Relaxed structures from a DFT study of Ag on Zn's site next to Na on Zn's site in ZnS (F-43m)

They can include metastable forms and reference structures, such as a clean host or a free molecule. Learned potentials proposed many of the starting structures, and made any amorphous part.

A periodic cell (AgNaS128Zn126), relaxed in r2SCAN:
256
Lattice="-10.7804 10.7804 10.7804 10.7804 -10.7804 10.7804 10.7804 10.7804 -10.7804" pbc="T T T"
S 9.43 9.419 -9.42
Zn 10.789 8.076 -8.077
Zn 8.092 10.77 -8.062
S 6.75 9.424 -6.71
Zn 5.389 5.395 -5.39
Zn 8.131 8.057 -5.383
S 6.606 12.314 -4.172
S 12.215 6.601 -4.129
S 9.596 9.296 -4.076
S 6.739 6.731 -4.04
S 4.069 9.424 -4.029
Ag 7.655 10.459 -3.123
Zn 10.97 7.923 -2.757
Zn 13.524 5.327 -2.691
Zn 8.093 5.399 -2.686
Zn 2.717 10.77 -2.687
Zn 5.358 13.515 -2.673
Zn 2.679 16.184 -2.677
Zn 5.396 8.057 -2.648
S 6.727 4.035 -1.358
S 14.853 6.688 -1.351
S 12.191 9.33 -1.407
S 14.837 1.346 -1.345
S 12.13 4.027 -1.349
S 4.015 6.699 -1.343
S 9.44 6.74 -1.338
S 1.359 9.419 -1.349
S 4.063 12.117 -1.335
S 1.351 14.819 -1.334
S 6.703 9.296 -1.182
Na 9.637 9.92 -1.142
Zn 5.381 0.014 -0.004
Zn 10.77 0.011 -0.008
Zn 16.187 0.01 0.01
Zn 2.668 2.677 0
Zn 8.074 2.695 0
Zn 13.481 2.69 0.001
Zn 5.342 5.332 -0.003
Zn 0.001 5.39 0.001
Zn 10.776 5.377 -0.003
Zn 16.191 5.357 -0.005
Zn 13.441 8.023 -0.047
Zn 2.702 8.076 0.011
Zn 0.007 10.762 -0.005
Zn 5.407 10.77 0.025
Zn 2.708 13.466 -0.001
Zn -0.001 16.17 0.003
Zn -0.007 21.543 0.009
Zn 8.022 7.923 0.192
S 4.032 -1.329 1.339
S 12.118 1.349 1.339
S 14.834 4.031 1.349
S 1.352 12.117 1.332
S 6.778 12.135 1.35
S 4.06 14.816 1.338
S 1.354 17.512 1.346
S 9.431 -1.33 1.35
S 14.84 -1.331 1.36
S 1.331 1.336 1.353
S 17.536 1.345 1.365
S 6.729 1.35 1.351
S -1.336 4.039 1.352
S 4.005 4.006 1.363
S 9.43 4.027 1.351
S 6.65 6.601 1.436
S 1.345 6.732 1.356
S 12.135 6.699 1.356
S 9.372 9.33 1.412
S 4.036 9.425 1.368
Zn 5.37 -2.66 2.698
Zn 10.781 -2.659 2.714
Zn 16.18 -2.688 2.711
Zn 2.69 0.003 2.698
Zn 8.084 0.012 2.702
Zn 13.463 0.008 2.684
Zn -0.003 2.685 2.71
Zn 5.374 2.681 2.709
Zn 10.78 2.69 2.702
Zn 16.184 2.696 2.704
Zn 8.087 5.327 2.745
Zn -2.678 5.404 2.681
Zn 2.682 5.38 2.709
Zn 13.478 5.365 2.699
Zn 10.732 8.023 2.663
Zn 0.001 8.081 2.701
Zn 5.37 8.072 2.72
Zn 8.093 10.717 2.686
Zn 2.696 10.784 2.692
Zn -0.001 13.457 2.669
Zn 5.411 13.473 2.687
Zn 2.708 16.16 2.683
S 1.367 -1.356 4.037
S 6.739 -1.336 4.046
S 14.796 1.36 4.017
S 14.819 6.737 4.04
S 1.337 9.452 4.033
S -1.358 12.131 4.03
S 4.058 12.124 4.029
S 1.362 14.786 4.006
S -1.345 17.48 4.017
S 9.439 -3.984 4.086
S 12.139 -1.331 4.061
S -1.337 1.337 4.064
S 4.028 1.344 4.059
S 9.434 1.346 4.058
S 1.337 4.036 4.062
S 6.726 3.999 4.077
S 12.128 4.031 4.055
S -1.344 6.735 4.055
S 4.023 6.726 4.062
S 9.428 6.688 4.074
S 6.717 9.418 4.061
S 12.08 9.388 4.054
Zn -0.004 16.113 5.343
Zn 5.39 -5.392 5.399
Zn 2.718 -2.709 5.372
Zn 8.078 -2.659 5.426
Zn 13.489 -2.688 5.402
Zn 0.024 -0.01 5.409
Zn 5.389 0 5.393
Zn 10.789 0.01 5.408
Zn 16.143 0.026 5.365
Zn -2.675 2.734 5.36
Zn 2.686 2.692 5.413
Zn 8.082 2.672 5.423
Zn 13.483 2.696 5.405
Zn -5.39 5.389 5.393
Zn 0 5.386 5.413
Zn 5.397 5.389 5.391
Zn 10.774 5.357 5.412
Zn 13.461 8.046 5.415
Zn -2.697 8.084 5.392
Zn 2.696 8.12 5.371
Zn 8.083 8.071 5.38
Zn -5.385 10.773 5.397
Zn -0.005 10.795 5.383
Zn 5.392 10.781 5.391
Zn -2.706 13.479 5.374
Zn 2.707 13.462 5.376
S 12.127 -4.054 6.72
S 6.742 -4.045 6.743
S 4.059 -1.363 6.718
S 4.046 4.055 6.739
S 14.798 4.081 6.748
S -4.039 6.734 6.743
S 6.741 6.736 6.744
S 1.339 6.792 6.708
S 4.044 9.444 6.741
S 9.434 9.435 6.719
S -1.361 9.453 6.725
S -4.059 12.135 6.723
S 1.35 12.13 6.731
S 6.761 12.121 6.722
S -1.359 14.815 6.729
S 4.076 14.78 6.728
S 9.439 -1.33 6.762
S 6.72 1.34 6.763
S 12.144 1.345 6.757
S 1.348 1.355 6.779
S -1.328 4.022 6.785
S 9.428 4.021 6.767
S 12.105 6.731 6.754
Zn 2.777 5.526 8.013
Zn 8.094 -5.396 8.079
Zn 13.458 -5.406 8.075
Zn 5.378 -2.709 8.085
Zn 10.79 -2.703 8.081
Zn 2.684 -0.064 8.095
Zn 8.076 0.001 8.102
Zn 5.364 2.692 8.1
Zn 10.789 2.683 8.104
Zn 0.149 2.823 8.132
Zn -2.686 5.396 8.096
Zn 8.077 5.384 8.095
Zn -5.39 8.084 8.085
Zn -0.002 8.122 8.074
Zn 5.424 8.121 8.079
Zn 10.762 8.093 8.087
Zn -2.705 10.793 8.077
Zn 2.7 10.793 8.086
Zn 8.1 10.782 8.078
Zn -5.408 13.479 8.076
Zn -0.002 13.476 8.076
Zn 5.422 13.452 8.084
S 6.765 -6.759 9.43
S 12.116 -6.747 9.429
S 9.436 -4.045 9.428
S 6.717 -1.346 9.435
S 9.433 1.338 9.444
S 3.993 1.358 9.44
S 6.722 4.038 9.441
S 1.416 4.282 9.384
S -6.728 6.735 9.438
S 9.426 6.736 9.438
S -1.365 6.793 9.417
S 4.084 6.796 9.44
S 1.349 9.45 9.432
S 12.125 9.424 9.433
S -4.057 9.453 9.422
S 6.761 9.451 9.44
S -6.752 12.131 9.424
S -1.359 12.134 9.423
S -3.998 4.022 9.454
S -0.732 1.69 10.05
Zn 2.603 2.785 10.672
Zn 8.102 -8.098 10.791
Zn 8.086 -2.688 10.764
Zn 5.376 0.031 10.759
Zn 8.083 2.692 10.773
Zn -5.369 5.386 10.782
Zn 5.365 5.381 10.781
Zn 0 5.503 10.782
Zn -8.081 8.081 10.783
Zn -2.708 8.122 10.781
Zn 2.712 8.122 10.783
Zn 8.079 8.077 10.791
Zn -2.65 2.823 10.931
S 0.764 1.552 11.546
S 6.752 -4.05 12.107
S 4.053 -1.393 12.081
S 9.432 -1.356 12.127
S 6.733 1.34 12.121
S 3.985 4.012 12.108
S 9.428 4.034 12.118
S 6.719 6.727 12.129
S -4.074 6.792 12.121
S 1.366 6.795 12.148
S -1.398 4.282 12.199
Zn 5.382 2.697 13.434
Zn -0.11 2.785 13.386
Zn 5.413 -2.734 13.462
Zn 8.085 -0.008 13.469
Zn 2.687 5.402 13.469
Zn 8.073 5.375 13.459
Zn -2.769 5.526 13.559
Zn 2.944 -0.339 13.726
S 6.747 -6.699 14.799
S 6.727 -1.354 14.814
S 4.017 1.347 14.799
S -1.342 1.358 14.775
S 1.326 4.012 14.767
S 6.711 4.032 14.806
S -4.044 4.055 14.828
S -6.72 6.726 14.805
S 4.039 6.735 14.821
Zn -2.682 2.692 16.146
Zn -0.001 5.381 16.148
Zn -0.023 0.031 16.158
Zn 2.652 2.697 16.164
S 4.032 -1.354 17.509
S 1.339 1.34 17.515
S -1.341 4.038 17.504
S 4.024 4.032 17.493
Zn 2.687 -0.008 18.867
Zn -0.009 2.692 18.865
S -1.338 1.338 20.215

A periodic cell (AgNaS128Zn126, charge -1, net moment 1 μB), relaxed in r2SCAN:
256
Lattice="-10.7804 10.7804 10.7804 10.7804 -10.7804 10.7804 10.7804 10.7804 -10.7804" pbc="T T T"
S 9.433 9.433 -9.423
Zn 10.784 8.08 -8.076
Zn 8.09 10.781 -8.066
S 6.748 9.43 -6.721
Zn 5.393 5.387 -5.386
Zn 8.111 8.053 -5.395
Zn 13.481 8.071 -5.393
Zn 5.398 10.78 -5.381
Zn 10.795 10.755 -5.383
S 12.165 6.657 -4.094
S 9.523 9.328 -4.117
S 6.667 12.267 -4.113
S 6.737 6.729 -4.043
S 4.059 9.429 -4.031
Zn 10.781 2.702 -2.694
Zn 8.09 5.393 -2.689
Zn 13.496 5.369 -2.699
Zn 10.831 8.016 -2.738
Zn 5.385 8.053 -2.668
Zn 2.713 10.781 -2.689
Ag 8.042 10.792 -2.737
Zn 5.355 13.527 -2.68
S 12.252 9.289 -1.487
S 14.861 6.693 -1.354
S 14.826 1.346 -1.342
S 9.436 1.35 -1.343
S 6.733 4.035 -1.35
S 12.131 4.04 -1.344
S 4.013 6.702 -1.343
S 9.43 6.73 -1.349
S 6.662 9.328 -1.257
S 1.357 9.433 -1.346
S 4.054 12.129 -1.341
S 1.349 14.822 -1.345
Na 10.69 10.756 -0.089
Zn 5.391 0.005 -0.004
Zn 10.783 0.004 0.003
Zn 16.175 0 0.005
Zn 21.553 -0.001 0.006
Zn 2.679 2.681 -0.003
Zn 8.086 2.702 0.002
Zn 13.476 2.698 0.001
Zn 5.363 5.358 0.001
Zn 10.778 5.402 -0.001
Zn 2.703 8.08 0.004
Zn 13.492 8.059 -0.03
Zn 5.396 10.755 0.016
Zn 2.703 13.473 -0.001
Zn 8.041 8.016 0.052
S 4.046 -1.342 1.341
S 9.439 -1.347 1.347
S 6.739 1.349 1.347
S 1.343 6.736 1.347
S 1.351 12.122 1.34
S 6.739 12.137 1.344
S 4.04 14.827 1.349
S 1.345 17.516 1.344
S 14.828 -1.348 1.354
S 1.339 1.342 1.352
S 12.132 1.347 1.353
S 17.522 1.343 1.356
S -1.346 4.042 1.351
S 4.02 4.016 1.351
S 9.435 4.04 1.351
S 14.824 4.039 1.351
S 6.685 6.657 1.385
S 12.13 6.736 1.35
S 4.024 9.425 1.372
S 9.292 9.289 1.473
Zn 5.389 -2.686 2.698
Zn 10.785 -2.694 2.699
Zn 16.18 -2.69 2.708
Zn 2.701 0 2.692
Zn 8.094 0.005 2.69
Zn 13.477 -0.002 2.698
Zn -0.002 2.693 2.705
Zn 5.386 2.69 2.698
Zn 10.781 2.698 2.696
Zn 16.17 2.696 2.694
Zn 2.693 5.387 2.693
Zn 8.081 5.369 2.717
Zn 13.468 5.395 2.689
Zn 0.004 8.104 2.678
Zn 5.386 8.071 2.701
Zn 10.749 8.059 2.712
Zn 2.691 10.78 2.702
Zn 8.06 10.751 2.708
Zn -0.004 13.462 2.68
Zn 5.395 13.47 2.688
Zn 2.692 16.168 2.694
S 9.434 -4.031 4.05
S 14.829 -4.037 4.049
S 1.371 -1.356 4.025
S 6.751 -1.343 4.033
S 12.133 -1.348 4.049
S 4.041 1.348 4.043
S 9.438 1.346 4.047
S 14.825 1.348 4.045
S 1.347 4.047 4.041
S 12.13 4.039 4.045
S -1.351 6.769 4.019
S 1.34 9.438 4.048
S 12.123 9.43 4.031
S -1.353 12.125 4.037
S 4.042 12.128 4.042
S 9.424 12.131 4.032
S 1.35 14.797 4.021
S -1.344 17.482 4.014
S -1.342 1.348 4.056
S 6.73 4.021 4.061
S 4.03 6.729 4.053
S 9.426 6.693 4.082
S 6.696 9.424 4.076
Zn 10.779 -5.374 5.405
Zn 8.084 -2.69 5.394
Zn 13.487 -2.69 5.401
Zn 5.403 0.002 5.375
Zn 10.784 0 5.396
Zn -2.681 2.747 5.357
Zn 2.687 2.69 5.396
Zn 8.086 2.686 5.402
Zn 13.474 2.696 5.391
Zn 0.014 5.439 5.352
Zn 5.386 5.385 5.394
Zn 10.781 5.37 5.41
Zn -2.699 8.097 5.383
Zn 2.697 8.094 5.39
Zn 8.077 8.077 5.382
Zn -5.386 10.783 5.396
Zn -0.005 10.785 5.393
Zn 5.374 10.782 5.404
Zn 10.773 10.779 5.365
Zn -2.698 13.474 5.389
Zn 2.697 13.471 5.387
Zn 0 16.138 5.364
Zn 5.393 16.166 5.387
S 9.43 -6.737 6.736
S 6.743 -4.048 6.734
S 12.129 -4.031 6.747
S 4.075 -1.356 6.697
S 9.434 -1.345 6.742
S 6.735 1.345 6.742
S 12.136 1.343 6.743
S 1.342 1.356 6.74
S 4.039 4.042 6.739
S -1.352 4.125 6.677
S 14.795 4.075 6.729
S 6.733 6.733 6.744
S 12.12 6.747 6.736
S -4.054 6.758 6.728
S 1.352 6.753 6.737
S -1.349 9.435 6.74
S 9.427 9.432 6.727
S -4.038 12.125 6.744
S 1.345 12.129 6.74
S 6.741 12.126 6.736
S -1.351 14.815 6.734
S 4.06 14.801 6.731
S 9.434 4.026 6.755
S 4.032 9.437 6.752
Zn 0.008 2.792 8.025
Zn 8.086 -5.393 8.085
Zn 13.459 -5.408 8.083
Zn 5.381 -2.703 8.078
Zn 10.783 -2.689 8.093
Zn 2.707 -0.03 8.061
Zn 8.076 -0.004 8.087
Zn 5.379 2.69 8.091
Zn 10.786 2.685 8.095
Zn -2.705 5.409 8.076
Zn 2.705 5.404 8.083
Zn 8.084 5.388 8.087
Zn 13.458 5.41 8.09
Zn -5.399 8.097 8.083
Zn -0.001 8.087 8.088
Zn 5.393 8.091 8.085
Zn 10.77 8.092 8.079
Zn -2.691 10.784 8.091
Zn 2.689 10.785 8.095
Zn 8.086 10.776 8.077
Zn -5.393 13.474 8.084
Zn 5.401 13.466 8.088
S -1.483 1.645 9.299
S 6.754 -6.754 9.435
S 12.112 -6.752 9.431
S 9.432 -4.041 9.433
S 6.726 -1.348 9.429
S 9.43 1.34 9.432
S 4.031 1.35 9.425
S 6.735 4.044 9.431
S -4.105 4.125 9.43
S 1.367 4.068 9.432
S -1.348 6.742 9.433
S 4.049 6.75 9.435
S 9.432 6.739 9.433
S -6.763 6.769 9.431
S -4.041 9.435 9.432
S 1.346 9.434 9.44
S 6.741 9.435 9.435
S 12.115 9.441 9.429
S -6.744 12.125 9.429
S 9.43 12.12 9.431
Zn 8.094 -8.096 10.787
Zn 5.409 -5.411 10.782
Zn 10.778 -5.392 10.78
Zn 8.078 -2.689 10.771
Zn 5.364 -0.002 10.774
Zn 10.785 -0.001 10.774
Zn 2.707 2.709 10.805
Zn 8.074 2.686 10.773
Zn -2.757 2.792 10.79
Zn -5.43 5.439 10.796
Zn 0 5.388 10.782
Zn 5.404 5.407 10.78
Zn 10.778 5.388 10.779
Zn -8.104 8.104 10.785
Zn -2.694 8.087 10.781
Zn 2.697 8.086 10.786
Zn 8.092 8.091 10.784
S 6.735 -4.034 12.121
S 4.03 -1.351 12.124
S 9.428 -1.339 12.116
S 6.726 1.345 12.121
S 9.43 4.029 12.113
S -1.35 4.068 12.149
S 4.07 4.075 12.131
S 1.35 6.74 12.132
S 6.746 6.749 12.13
S -4.045 6.753 12.134
S 1.422 1.448 12.203
Zn 8.089 -5.37 13.459
Zn 5.378 -2.684 13.465
Zn 2.687 0.027 13.468
Zn 8.076 0.003 13.467
Zn 0.023 2.709 13.489
Zn 5.381 2.695 13.475
Zn -2.699 5.404 13.486
Zn 2.701 5.391 13.482
Zn 8.082 5.372 13.46
S 6.728 -6.706 14.797
S 4.035 -4.034 14.817
S 6.733 -1.343 14.817
S 4.058 1.348 14.84
S -4.042 4.043 14.82
S 6.737 4.038 14.821
S -6.728 6.729 14.812
S 1.349 4.075 14.851
Zn 5.382 -5.374 16.163
Zn 2.683 -2.684 16.159
Zn -2.691 2.69 16.161
Zn 2.694 2.695 16.163
S 4.036 -1.343 17.515
S 1.339 1.345 17.507
S 4.04 4.038 17.518
Zn 2.685 0.004 18.857
Zn -0.009 2.686 18.856

A periodic cell (AgNaS128Zn126, charge -2), relaxed in r2SCAN:
256
Lattice="-10.7804 10.7804 10.7804 10.7804 -10.7804 10.7804 10.7804 10.7804 -10.7804" pbc="T T T"
Zn 8.098 10.781 -8.099
S 6.768 9.433 -6.768
S 9.433 6.741 -6.736
S 12.122 9.435 -6.735
S 6.732 14.818 -6.733
Zn 10.776 5.413 -5.367
Zn 8.076 8.084 -5.392
Zn 5.397 10.754 -5.396
Zn 10.771 10.779 -5.385
Zn 8.074 13.468 -5.381
Zn 5.383 16.165 -5.383
S 4.137 9.345 -4.138
S 14.824 4.046 -4.036
S 6.766 6.709 -4.047
S 12.125 6.757 -4.022
S 9.422 9.437 -4.038
S 6.73 12.132 -4.043
S 4.044 14.824 -4.045
Zn 5.391 2.698 -2.698
Zn 2.701 5.406 -2.701
Zn 8.094 5.377 -2.695
Zn 13.474 5.393 -2.693
Zn 5.384 8.074 -2.717
Zn 10.767 8.098 -2.685
Ag 2.681 10.808 -2.678
Zn 8.054 10.779 -2.69
Zn 5.393 13.486 -2.669
Zn 2.69 16.15 -2.69
S 4.093 6.685 -1.351
S 1.375 9.182 -1.377
S 4.038 1.35 -1.349
S 1.347 4.05 -1.348
S 6.757 4.019 -1.347
S 12.126 4.04 -1.347
S 17.501 4.023 -1.348
S 9.428 6.739 -1.343
S 6.722 9.431 -1.344
S 9.421 12.125 -1.344
S 1.346 14.824 -1.348
S 1.346 20.207 -1.347
S 4.131 12.241 -1.248
Zn 10.784 0.002 0.008
Zn 16.164 -0.001 0.009
Zn 2.691 2.707 -0.004
Zn 8.096 2.682 0.003
Zn 13.464 2.687 0.007
Zn -0.006 5.408 0.004
Zn 5.41 5.367 -0.001
Zn 10.778 5.393 -0.001
Zn 16.155 5.372 -0.001
Zn 2.695 8.023 -0.017
Zn 8.066 8.093 -0.008
Na 0.025 10.827 -0.02
Zn 5.371 10.8 0.01
Zn 10.771 10.783 -0.004
Zn 2.747 13.528 0.043
Zn 8.071 13.477 0.006
Zn 0.003 16.149 -0.004
Zn 2.694 18.853 0
S 6.73 1.342 1.34
S 17.516 1.349 1.347
S 1.344 1.351 1.344
S 9.433 4.044 1.344
S 14.812 4.031 1.347
S 6.738 6.735 1.348
S 12.129 6.753 1.332
S 4.037 9.418 1.344
S 9.427 9.436 1.341
S 1.344 17.518 1.35
S -1.338 20.213 1.337
S 9.439 -1.344 1.352
S 14.818 -1.344 1.357
S 12.124 1.345 1.359
S -1.353 4.038 1.353
S 4.046 4.033 1.352
S 1.347 6.694 1.389
S 6.756 12.133 1.375
S -1.355 14.825 1.353
S 4.093 14.905 1.39
S -1.464 9.318 1.462
S 1.491 12.285 1.489
Zn 5.393 -2.692 2.698
Zn 10.787 -2.688 2.713
Zn 16.171 -2.696 2.704
Zn 2.685 -0.003 2.687
Zn 8.076 0 2.693
Zn 13.47 -0.001 2.726
Zn -0.004 2.698 2.697
Zn 5.389 2.691 2.694
Zn 10.774 2.699 2.709
Zn 16.161 2.688 2.707
Zn -2.702 5.39 2.702
Zn 2.693 5.372 2.71
Zn 8.083 5.395 2.691
Zn 13.475 5.405 2.68
Zn -0.024 8.062 2.7
Zn 5.377 8.094 2.682
Zn 10.781 8.099 2.681
Zn -2.71 10.75 2.709
Zn 2.721 10.802 2.696
Zn 8.087 10.781 2.703
Zn 0.028 13.505 2.719
Zn 5.392 13.486 2.698
Zn -2.692 16.167 2.691
Zn 2.698 16.189 2.717
Zn -0.001 18.861 2.694
S 6.737 -1.351 4.042
S -1.348 1.348 4.044
S 4.029 1.343 4.031
S 9.405 1.352 4.023
S 6.726 4.051 4.032
S 12.125 4.077 4.011
S 4.042 6.736 4.043
S 14.82 6.738 4.043
S 9.429 6.762 4.022
S 1.352 9.43 4.031
S 6.738 9.43 4.043
S -1.352 12.135 4.037
S -4.041 14.819 4.04
S 4.046 -4.02 4.062
S 12.123 -1.349 4.057
S 14.824 1.351 4.051
S 1.348 4.023 4.059
S -1.354 6.701 4.079
S -4.079 9.43 4.079
S 4.082 12.135 4.077
S 1.353 14.872 4.089
Zn 5.392 -5.385 5.394
Zn 2.692 -2.685 5.403
Zn 8.099 -2.687 5.403
Zn 13.497 -2.707 5.394
Zn 5.378 -0.002 5.374
Zn 10.769 0.021 5.41
Zn 2.696 2.684 5.399
Zn 8.082 2.706 5.387
Zn 13.448 2.705 5.387
Zn 0 5.371 5.405
Zn 5.386 5.395 5.388
Zn 10.779 5.413 5.363
Zn -2.699 8.082 5.384
Zn 2.688 8.092 5.375
Zn 8.082 8.089 5.386
Zn 13.474 8.081 5.391
Zn -5.408 10.782 5.407
Zn 0.003 10.781 5.36
Zn 5.405 10.779 5.401
Zn -2.69 13.471 5.383
Zn 2.701 13.481 5.38
Zn 8.085 13.471 5.391
Zn -5.386 16.172 5.386
S 12.131 -4.096 6.686
S 6.737 -4.045 6.738
S 9.435 -1.361 6.743
S 4.044 -1.345 6.743
S 1.345 1.341 6.746
S 6.703 1.355 6.698
S 12.029 1.459 6.65
S -1.347 4.03 6.749
S 4.036 4.046 6.736
S 9.39 4.123 6.688
S -4.043 6.738 6.741
S 1.349 6.738 6.736
S 12.13 6.738 6.736
S 6.719 6.76 6.734
S -6.75 9.432 6.75
S -1.344 9.436 6.727
S 4.037 9.435 6.736
S 9.435 9.43 6.741
S -4.043 12.129 6.739
S 1.349 12.127 6.728
S -6.733 14.815 6.732
S -1.341 14.815 6.74
S 6.748 12.123 6.751
Zn 10.736 2.745 8.033
Zn 10.783 -8.074 8.089
Zn 8.07 -5.409 8.087
Zn 10.797 -2.757 8.084
Zn 5.404 -2.69 8.092
Zn 2.703 0.001 8.09
Zn 8.084 0.023 8.059
Zn -0.007 2.686 8.096
Zn 5.399 2.699 8.078
Zn -2.68 5.404 8.084
Zn 2.692 5.393 8.085
Zn 8.063 5.408 8.082
Zn -5.392 8.081 8.086
Zn 0.006 8.095 8.075
Zn 5.378 8.097 8.088
Zn 10.779 8.073 8.085
Zn -8.093 10.781 8.092
Zn -2.69 10.779 8.076
Zn 2.69 10.782 8.077
Zn 8.093 10.777 8.095
Zn 0.007 13.469 8.079
Zn 5.38 13.465 8.084
S 9.294 1.501 9.292
S 9.437 -9.43 9.436
S 9.391 -4.086 9.432
S 4.043 -4.043 9.43
S 6.748 -1.351 9.427
S 1.347 -1.34 9.434
S 4.052 1.346 9.43
S 1.347 4.041 9.433
S -4.01 4.077 9.436
S 6.691 4.091 9.427
S -6.736 6.739 9.43
S 9.429 6.737 9.435
S -1.333 6.752 9.43
S 4.022 6.756 9.435
S -4.04 9.435 9.429
S 1.346 9.44 9.432
S 6.735 9.435 9.439
S -1.34 12.121 9.43
S 4.033 12.122 9.435
Zn 8.083 -8.082 10.784
Zn 2.705 -2.685 10.773
Zn 8.078 -2.719 10.803
Zn 5.419 0 10.776
Zn 2.7 2.688 10.772
Zn 8.061 2.723 10.751
Zn -5.364 5.413 10.781
Zn -0.001 5.393 10.781
Zn 5.366 5.412 10.785
Zn -2.681 8.098 10.779
Zn 2.684 8.097 10.792
Zn 8.086 8.08 10.781
Zn -10.775 10.781 10.775
Zn -5.396 10.778 10.773
S 6.701 -4.08 12.134
S 4.052 -1.344 12.124
S 1.349 1.34 12.12
S 6.742 1.354 12.132
S -1.346 4.044 12.128
S 4.039 4.033 12.12
S 1.342 6.738 12.131
S 6.735 6.741 12.128
S -4.022 6.762 12.131
S -6.741 9.43 12.125
Zn 5.395 -2.699 13.479
Zn 2.703 -0.002 13.47
Zn -0.005 2.682 13.464
Zn 5.397 2.689 13.47
Zn -2.693 5.395 13.478
Zn 2.694 5.377 13.466
S 1.351 -1.345 14.82
S -1.341 1.341 14.83
S 4.04 1.348 14.823
S 1.345 4.019 14.803
S -4.033 4.051 14.834
S -1.349 6.735 14.821
S 4.047 6.708 14.794
Zn 0 5.366 16.15
Zn 0.006 -0.002 16.176
Zn 2.696 2.697 16.169
S 1.347 1.35 17.522
S -1.352 4.032 17.514
